Calculated properties

Within r2SCAN, Ni4SiB (Pnma, No. 62) is found to have a N(E_F) of 0.49 per eV per atom. Sr7Ir4O15 (strontium iridium oxide) (P2_1, No. 4) was studied in HSE06, where its calculated bandgap energy equals 1.4 eV.